interstitial H in amorphous In-Sn-Zn-O with an In:Sn:Zn atomic ratio of 4:1:1, 150-atom sample no. 2, Fermi level at the conduction band minimum, against ½H2 by r2SCAN (remark: a learned potential made the glass; the activation energy is too high, to judge by measurements on In-Ga-Zn oxides) => formation energy of the most stable site plus percolation barrier for migration, charge +1 -0.52 eV